First-principles data

SnPtS3Se (Cm), sheet, 2 layers | r²SCAN+D3(BJ) | mean nearest-neighbour distance 2.457 Å | vertical height h between the lowest and highest atoms 8.925 Å | mean spacing of neighbouring layers 5.789 Å
Ba3Ga2Ge2 (Immm), (010) surface, 12.4 Å film | r²SCAN | mean nearest-neighbour distance 2.925 Å | vertical distance between the film's topmost and bottommost nuclei 10.27 Å | shortest interatomic distance 2.465 Å
Ni5O8 (No. 12), (100) slab, 9.0 Å thick film | HSE (remark: not the ground state) | mean nearest-neighbour distance 1.840 Å | vertical distance between the film's topmost and bottommost nuclei 7.695 Å | shortest interatomic distance 1.824 Å
Ag2Au2Sr (No. 139), (100) slab, 8.3 Å thick film | GGA-PBEsol | mean nearest-neighbour distance 2.795 Å | vertical distance between the film's topmost and bottommost nuclei 6.455 Å | shortest interatomic distance 2.661 Å